Simulation summary

Task: estimate the ωB97M-V/SMD//B3LYP-D4 result for neutral Ge–Si bond hydrolysis in GeH(OH)₂–SiH₃ (SiGe cluster model) in water (3 additional explicit water molecules, pure water, direct pathway without an adduct) (remark: this method missed its lab check).
Answer: electronic energy of the reactant complex relative to the separated reactants -37.1 kJ/mol, electronic energy of the first transition state relative to the separated reactants (Ge-O forms, Ge-Si breaks and H transfer) 116.3 kJ/mol, electronic energy of the intermediate relative to the separated reactants (with the bond broken and a new group on the center) 111.8 kJ/mol, electronic energy of the second transition state relative to the separated reactants (2 H transfers) 119.7 kJ/mol and electronic energy of the product complex relative to the separated reactants -53.7 kJ/mol

Task: estimate the ωB97M-V/SMD//B3LYP-D4 result for the aqueous-phase reaction of HF₂⁻ with the hydrogen-terminated Si10 cage that cleaves the SiF₂-Si bond at an edge site representing the (100) surface (explicit solvation by 3 further H2O, 1 mol dm⁻³ etchant, by an associative mechanism) (remark: this method missed its lab check).
Answer: electronic energy of the reactant complex relative to the separated reactants -39.2 kJ/mol, electronic energy of the first transition state relative to the separated reactants (Si-F forms) -41.8 kJ/mol, electronic energy of the first intermediate relative to the separated reactants (adduct) -69.8 kJ/mol, electronic energy of the second intermediate relative to the separated reactants (with the bond broken and a new group on the center) -25.2 kJ/mol, electronic energy of the third transition state relative to the separated reactants (H transfer) -11.0 kJ/mol and electronic energy of the product complex relative to the separated reactants -185.4 kJ/mol

Task: estimate the ωB97M-V/SMD//B3LYP-D4 result for the wet-etch step in which aqueous F⁻ breaks the Ge-Si bond of the SiGe cluster model Ge(SiH₃)₂F-SiH₃ (reactants plus 3 explicit H2O, etchant conc. 1 M, direct non-adduct route) (remark: this method missed its lab check).
Answer: electronic energy of the reactant complex relative to the separated reactants -39.1 kJ/mol, electronic energy of the transition state relative to the separated reactants (Ge-F forms, Ge-O forms, Ge-Si breaks and H transfer) 93.4 kJ/mol and electronic energy of the product complex relative to the separated reactants -60.7 kJ/mol

Q: What does ωB97M-V/SMD//B3LYP-D4 give for the aqueous cleavage of the P-O bond of PO(OH)2-OPO(OH)2 (a cluster model of phosphosilicate glass) by water (3 further explicit waters, in pure water, direct path with no adduct) (remark: this method missed its lab check)?
A: The electronic energy of the reactant complex relative to the separated reactants is -97.5 kJ/mol, the electronic energy of the transition state relative to the separated reactants (P-O forms, P-O breaks and 3 H transfers) is 8.3 kJ/mol and the electronic energy of the product complex relative to the separated reactants is -114.9 kJ/mol.

Q: What does ωB97M-V/SMD//B3LYP-D4 give for the aqueous cleavage of the Si-Ge bond of Si(GeH3)(OH)2-GeH3 (a cluster model of SiGe) by HF with H3O⁺ (3 further explicit waters, etchant at 1 mol/L, its parts already together, associative path) (remark: this method missed its lab check)?
A: The electronic energy of the reactant complex relative to the separated reactants is -44.8 kJ/mol, the electronic energy of the first transition state relative to the separated reactants (Si-F forms and H transfer) is -5.4 kJ/mol, the electronic energy of the first intermediate relative to the separated reactants (adduct) is -21.9 kJ/mol, the electronic energy of the second transition state relative to the separated reactants (Si-Ge breaks) is -5.5 kJ/mol, the electronic energy of the second intermediate relative to the separated reactants (with the bond broken and a new group on the center) is -12.1 kJ/mol and the electronic energy of the third transition state relative to the separated reactants (2 H transfers) is -6.5 kJ/mol.

Q: What does ωB97M-V/SMD//B3LYP-D4 give for the aqueous cleavage of the Si-Si bond of SiH2-Si on an edge of a ten-atom cage cut from silicon and capped with H, as on a (100) face (a cluster model of silicon) by OH⁻ (3 further explicit waters, etchant at 1 mol/L, associative path) (remark: this method missed its lab check)?
A: The electronic energy of the reactant complex relative to the separated reactants is -24.1 kJ/mol, the electronic energy of the first transition state relative to the separated reactants (Si-O forms) is -19.6 kJ/mol, the electronic energy of the first intermediate relative to the separated reactants (adduct) is -47.6 kJ/mol, the electronic energy of the second transition state relative to the separated reactants (Si-Si breaks) is -22.7 kJ/mol, the electronic energy of the second intermediate relative to the separated reactants (with the bond broken and a new group on the center) is -48.2 kJ/mol and the electronic energy of the third transition state relative to the separated reactants (H transfer) is -25.1 kJ/mol.

Q: What does ωB97M-V/SMD//B3LYP-D4 give for the aqueous oxidation of the Si-H bond of Si(OH)-H on an edge of a ten-atom cage cut from silicon and capped with H, as on a (100) face (a cluster model of silicon) by peracetic acid (extra explicit H2O: 3, etchant: 1 mol/L, reaction type: multistep oxidation) (remark: this method missed its lab check)?
A: The electronic energy of the reactant complex relative to the separated reactants is -43.3 kJ/mol, the electronic energy of the first transition state relative to the separated reactants (Si-O forms and 3 H transfers) is 15.7 kJ/mol, the electronic energy of the intermediate relative to the separated reactants (adduct) is -26.3 kJ/mol, the electronic energy of the second transition state relative to the separated reactants (H-O forms, Si-H breaks, O-O breaks and 3 H transfers) is 36.4 kJ/mol and the electronic energy of the product complex relative to the separated reactants is -496.6 kJ/mol.

Q: What does ωB97M-V/SMD//B3LYP-D4 give for the aqueous cleavage of the Si-O bond of Si(OSiH3)(OH)2-OSiH3 (a cluster model of SiO2) by water (helped by H2SO4) (3 further explicit waters, etchant at 1 mol/L, its parts already together, associative path) (remark: this method missed its lab check)?
A: The electronic energy of the reactant complex relative to the separated reactants is -48.7 kJ/mol, the electronic energy of the first transition state relative to the separated reactants (Si-O forms) is -2.6 kJ/mol, the electronic energy of the first intermediate relative to the separated reactants (adduct) is -7.3 kJ/mol, the electronic energy of the second transition state relative to the separated reactants (2 H transfers) is 11.7 kJ/mol, the electronic energy of the second intermediate relative to the separated reactants (adduct) is -2.0 kJ/mol and the electronic energy of the third transition state relative to the separated reactants (Si-O breaks and H transfer) is 5.9 kJ/mol.

Q: What does ωB97M-V/SMD//B3LYP-D4 give for the aqueous oxidation of the Si-Ge bond of Si(GeH3)(OH)2-GeH3 (a cluster model of SiGe) by H2O2 with HF (3 further explicit waters, etchant at 1 mol/L, its parts already together, multistep oxidation) (remark: this method missed its lab check)?
A: The electronic energy of the reactant complex relative to the separated reactants is -47.4 kJ/mol, the electronic energy of the first transition state relative to the separated reactants (Si-O forms and 3 H transfers) is 23.7 kJ/mol, the electronic energy of the intermediate relative to the separated reactants (adduct) is -5.6 kJ/mol, the electronic energy of the second transition state relative to the separated reactants (Ge-O forms, Si-Ge breaks, O-O breaks and H transfer) is 40.4 kJ/mol and the electronic energy of the product complex relative to the separated reactants is -521.0 kJ/mol.

Q: What does ωB97M-V/SMD//B3LYP-D4 give for the aqueous oxidation of the Ge-H bond of GeH(GeH3)2-H (a cluster model of germanium) by H2O2 with NH3 (3 further explicit waters, etchant at 1 mol/L, its parts already together, one-step oxidation) (remark: this method missed its lab check)?
A: The electronic energy of the reactant complex relative to the separated reactants is -30.9 kJ/mol and the electronic energy of the product complex relative to the separated reactants is -392.1 kJ/mol.

Q: What does ωB97M-V/SMD//B3LYP-D4 give for HO₂⁻ oxidation of the germanium–hydrogen bond of GeH(GeH₃)(OH)-H, a cluster representing germanium, in aqueous medium (extra explicit H2O: 3, etchant: 1 mol/L, reaction type: multistep oxidation) (remark: this method missed its lab check)?
A: The electronic energy of the reactant complex relative to the separated reactants is -40.0 kJ/mol, the electronic energy of the intermediate relative to the separated reactants (adduct) is -42.0 kJ/mol and the electronic energy of the product complex relative to the separated reactants is -420.9 kJ/mol.

Q: What does ωB97M-V/SMD//B3LYP-D4 give for F⁻-induced scission of the Ge-H bond of GeH(GeH₃)₂-H (a Ge model cluster) in water (reactants plus 3 explicit H2O, etchant conc. 1 M, direct non-adduct route) (remark: this method missed its lab check)?
A: The electronic energy of the reactant complex relative to the separated reactants is -24.7 kJ/mol, the electronic energy of the transition state relative to the separated reactants (Ge-F forms, Ge-H breaks and H transfer) is 123.0 kJ/mol and the electronic energy of the product complex relative to the separated reactants is 16.8 kJ/mol.

Task: estimate the ωB97M-V/SMD//B3LYP-D4 result for aqueous silicon–hydrogen bond oxidation in the Si(GeH₃)₃–H cluster model of SiGe with HO₂⁻ as the oxidizing agent (extra explicit H2O: 3, etchant: 1 mol/L, reaction type: multistep oxidation) (remark: this method missed its lab check).
Answer: electronic energy of the reactant complex relative to the separated reactants -28.5 kJ/mol, electronic energy of the first transition state relative to the separated reactants (Si-O forms) -25.2 kJ/mol, electronic energy of the intermediate relative to the separated reactants (adduct) -37.9 kJ/mol and electronic energy of the product complex relative to the separated reactants -468.8 kJ/mol

Task: estimate the ωB97M-V/SMD//B3LYP-D4 result for the aqueous cleavage of the Si-Ge bond of SiH2(GeH3)-GeH3 (a cluster model of SiGe) by F⁻ (3 further explicit waters, etchant at 1 mol/L, associative path) (remark: this method missed its lab check).
Answer: electronic energy of the reactant complex relative to the separated reactants -21.8 kJ/mol, electronic energy of the first transition state relative to the separated reactants (Si-F forms) -10.1 kJ/mol, electronic energy of the first intermediate relative to the separated reactants (adduct) -14.6 kJ/mol, electronic energy of the second intermediate relative to the separated reactants (with the bond broken and a new group on the center) 9.4 kJ/mol, electronic energy of the third intermediate relative to the separated reactants (with the bond broken and a new group on the center) 2.4 kJ/mol and electronic energy of the fourth transition state relative to the separated reactants (H transfer) 25.7 kJ/mol

Task: estimate the ωB97M-V/SMD//B3LYP-D4 result for the aqueous cleavage of the Si-N bond of Si(NH2)3-N(SiH3)2 (a cluster model of silicon nitride) by water (helped by H2SO4) (3 further explicit waters, etchant at 1 mol/L, its parts already together, associative path) (remark: this method missed its lab check).
Answer: electronic energy of the reactant complex relative to the separated reactants -91.1 kJ/mol, electronic energy of the first transition state relative to the separated reactants (Si-O forms) -86.0 kJ/mol, electronic energy of the first intermediate relative to the separated reactants (adduct) -114.7 kJ/mol, electronic energy of the second transition state relative to the separated reactants (H transfer) -112.2 kJ/mol, electronic energy of the second intermediate relative to the separated reactants (adduct) -167.5 kJ/mol and electronic energy of the third transition state relative to the separated reactants (H transfer) -112.5 kJ/mol

Q: What does ωB97M-V/SMD//B3LYP-D4 give for the aqueous cleavage of the Ge-O bond of GeF3-OGe(OH)3 (a cluster model of GeO2) by HCl (3 further explicit waters, etchant at 1 mol/L, its parts already together, associative path) (remark: this method missed its lab check)?
A: The electronic energy of the reactant complex relative to the separated reactants is -50.7 kJ/mol, the electronic energy of the first intermediate relative to the separated reactants (adduct) is -82.7 kJ/mol, the electronic energy of the second transition state relative to the separated reactants (Ge-Cl forms) is -74.8 kJ/mol, the electronic energy of the second intermediate relative to the separated reactants (adduct) is -107.4 kJ/mol, the electronic energy of the third transition state relative to the separated reactants (H transfer) is -105.2 kJ/mol and the electronic energy of the third intermediate relative to the separated reactants (adduct) is -111.5 kJ/mol.

Q: What does ωB97M-V/SMD//B3LYP-D4 give for the wet-etch step in which aqueous F⁻ breaks the Si-O bond of the SiO₂ cluster model Si(OH)₃-OSiH₃ (explicit solvation by 4 further H2O, 1 mol dm⁻³ etchant, by an associative mechanism) (remark: this method missed its lab check)?
A: The electronic energy of the reactant complex relative to the separated reactants is -67.4 kJ/mol, the electronic energy of the first transition state relative to the separated reactants (Si-F forms) is -41.5 kJ/mol, the electronic energy of the intermediate relative to the separated reactants (adduct) is -61.8 kJ/mol, the electronic energy of the second transition state relative to the separated reactants (Si-O breaks) is -20.8 kJ/mol and the electronic energy of the product complex relative to the separated reactants is -43.1 kJ/mol.

Task: estimate the ωB97M-V/SMD//B3LYP-D4 result for the aqueous cleavage of the Si-H bond of Si(SiH3)2F-H (a cluster model of silicon) by OH⁻ (3 further explicit waters, etchant at 1 mol/L, associative path) (remark: this method missed its lab check).
Answer: electronic energy of the reactant complex relative to the separated reactants -29.2 kJ/mol, electronic energy of the first transition state relative to the separated reactants (Si-O forms and 2 H transfers) -28.0 kJ/mol, electronic energy of the intermediate relative to the separated reactants (adduct) -93.9 kJ/mol, electronic energy of the second transition state relative to the separated reactants (Si-H breaks and 2 H transfers) -30.6 kJ/mol and electronic energy of the product complex relative to the separated reactants -135.0 kJ/mol

Q: What does ωB97M-V/SMD//B3LYP-D4 give for the aqueous cleavage of the Si-O bond of Si(CH=CH2)(OH)2-OSiH3 (a cluster model of a low-k film or a silane's monolayer) by F⁻ (explicit solvation by 3 further H2O, 1 mol dm⁻³ etchant, by an associative mechanism) (remark: this method missed its lab check)?
A: The electronic energy of the reactant complex relative to the separated reactants is -61.2 kJ/mol, the electronic energy of the first transition state relative to the separated reactants (Si-F forms) is -39.1 kJ/mol, the electronic energy of the intermediate relative to the separated reactants (adduct) is -49.7 kJ/mol, the electronic energy of the second transition state relative to the separated reactants (Si-O breaks) is -19.9 kJ/mol and the electronic energy of the product complex relative to the separated reactants is -42.6 kJ/mol.

Task: estimate the ωB97M-V/SMD//B3LYP-D4 result for the aqueous cleavage of the Ge-H bond of Ge(OH)3-H by HF2⁻ (3 further explicit waters, etchant at 1 mol/L, associative path) (remark: this method missed its lab check).
Answer: electronic energy of the reactant complex relative to the separated reactants -53.5 kJ/mol, electronic energy of the first transition state relative to the separated reactants (Ge-F forms) -24.7 kJ/mol, electronic energy of the intermediate relative to the separated reactants (adduct) -37.5 kJ/mol, electronic energy of the second transition state relative to the separated reactants (Ge-H breaks and H transfer) 51.9 kJ/mol and electronic energy of the product complex relative to the separated reactants -76.8 kJ/mol

Q: What does ωB97M-V/SMD//B3LYP-D4 give for Ga-O bond cleavage by HF in aqueous solution in Ga(OH)₂(H₂O)-OSn(OH)₃ (a cluster model for In, Ga, Zn or Sn oxides such as IGZO or ITO) (1 M etchant, 3 more waters treated explicitly, bond from the metal to the incoming group forms first) (remark: this method missed its lab check; includes the metal's uptake of water; the metal may hold too few waters; forms with a further bridge, which can be much lower, were left out)?
A: The electronic energy of the reactant complex relative to the separated reactants is -95.7 kJ/mol, the electronic energy of the first transition state relative to the separated reactants (Ga-F forms and H transfer) is -87.9 kJ/mol, the electronic energy of the intermediate relative to the separated reactants (with the bond whole and a new group other than water on the metal) is -153.2 kJ/mol, the electronic energy of the second transition state relative to the separated reactants (Ga-O breaks) is -116.4 kJ/mol and the electronic energy of the product complex relative to the separated reactants is -125.5 kJ/mol.

Task: estimate the ωB97M-V/SMD//B3LYP-D4 result for SiH(SiH₃)₂-H + HF (Si-H cleavage in water, Si cluster model) (explicit solvation by 3 further H2O, 1 mol dm⁻³ etchant, by an associative mechanism) (remark: this method missed its lab check).
Answer: electronic energy of the reactant complex relative to the separated reactants -18.0 kJ/mol, electronic energy of the first transition state relative to the separated reactants (Si-F forms and 2 H transfers) 41.2 kJ/mol, electronic energy of the intermediate relative to the separated reactants (adduct) 39.2 kJ/mol, electronic energy of the second transition state relative to the separated reactants (Si-H breaks and H transfer) 44.6 kJ/mol and electronic energy of the product complex relative to the separated reactants -59.8 kJ/mol

Task: estimate the ωB97M-V/SMD//B3LYP-D4 result for H₃PO₄-mediated hydrolytic Si-O cleavage of SiF₃-OB(OH)₂ (a cluster representing borosilicate glass) in water (explicit solvation by 3 further H2O, 1 mol dm⁻³ etchant, by an associative mechanism) (remark: this method missed its lab check).
Answer: electronic energy of the reactant complex relative to the separated reactants -42.7 kJ/mol, electronic energy of the first transition state relative to the separated reactants (Si-O forms) -38.1 kJ/mol, electronic energy of the first intermediate relative to the separated reactants (adduct) -47.0 kJ/mol, electronic energy of the second transition state relative to the separated reactants (H transfer) -41.0 kJ/mol, electronic energy of the second intermediate relative to the separated reactants (adduct) -55.0 kJ/mol and electronic energy of the third transition state relative to the separated reactants (H transfer) -29.1 kJ/mol

Q: What does ωB97M-V/SMD//B3LYP-D4 give for the aqueous cleavage of the Ge-H bond of Ge(GeH3)F2-H (a cluster model of germanium) by HF (3 further explicit waters, etchant at 1 mol/L, associative path) (remark: this method missed its lab check)?
A: The electronic energy of the reactant complex relative to the separated reactants is -23.4 kJ/mol, the electronic energy of the first transition state relative to the separated reactants (Ge-F forms and H transfer) is -21.9 kJ/mol, the electronic energy of the intermediate relative to the separated reactants (adduct) is -30.9 kJ/mol, the electronic energy of the second transition state relative to the separated reactants (Ge-H breaks and H transfer) is 74.1 kJ/mol and the electronic energy of the product complex relative to the separated reactants is -38.7 kJ/mol.